pristine TiN(100), reaction Mo(MeCp)(CO)2(NO) → O* + C8H7MoNO2* (Mo(MeCp)(CO)2(NO) = dicarbonyl(methylcyclopentadienyl)(nitrosyl)molybdenum) at a full inhibitor layer of aniline (bound by aniline → C6H6N* + ½ H2; 4.5 per nm²), A = 1.78 nm² per cell by r2SCAN+rVV10 (remark: not checked against measurements; from a constrained structure, not a true saddle; its electronic state is in doubt) => activation barrier (from the adsorbed state) 3.47 eV